| compound | space group | case | functional | remark | quadrupole coupling eQVzz/h of ²⁷Al [MHz] | net spin on the atom (in its Voronoi cell) [electrons] |
|---|---|---|---|---|---|---|
| wurtzite aluminum nitride | P6$_{3}$mc | O on the N site, charge 0, spin 1/2, about Cs symmetry, nucleus: Al with 3 N at 1.86 to 1.87 Å and 1 O at 1.87 Å, 3.2 Å from the atom with the most spin | PBEsol on HSE06 geometries | this charge is never the stable one | 11.3 | 0.012 |
| α-alumina | - | Fe on the Al site, charge +1, spin 1, about C1 symmetry, nucleus: Al with 6 O at 1.84 to 1.99 Å, 2.81 Å from the atom with the most spin | PBEsol on HSE06 geometries | - | -1.97 | 0.004 |